Simulation summary

| crystal | symmetry | case | theory | remark | net μ$_{spin}$ per cell [Bohr magnetons] | largest atomic spin magnetic moment [Bohr magnetons] |
|---|---|---|---|---|---|---|
| Cu2 Fe1 Ge1 S4 | Fmm2, No. 42 | substitutional In on the Fe site (In$_{\mathrm{Fe}}$), 1 in 4 | PBE | doubtful: the moment doesn't fit the electron count, so bands are partly filled on this k-mesh | 3.399 | 2.999 |
| Hf1 O6 Ru1 Sr2 | I4/m, No. 87 | substitutional Cl on the O site (Cl$_{\mathrm{O}}$) (6-fold site), 16.7% Cl | PBE | - | 0.990 | 0.723 |